First-principles data

Compound, Theory, Remark, Result
vacant O site in amorphous In–Ta oxide (In:Ta = 5:1), HSE06 hybrid DFT, "a learned potential made the glass; not checked against measurements; the RPA puts such levels lower in energy; single trapped electrons weren't searched, and may be lower in hybrids; at some sites another trap is over 1 eV lower", "inter-site standard deviation of the ε(+2/0) transition level, same-site charge states 0.36 eV"
interstitial hydrogen in amorphous indium tin oxide (In:Sn = 9:1), HSE06 (relaxed in HSE06), "a learned potential made the glass; not checked against measurements; the RPA puts such levels lower in energy; some of its traps are shallow in r2SCAN, and may ionise in a larger cell", "std. dev. of the charge-state transition level ε(+1/-1) over sites 0.28 eV; σ[ε(+1/-1)] over sites, any downhill hops included for each charge state 0.28 eV"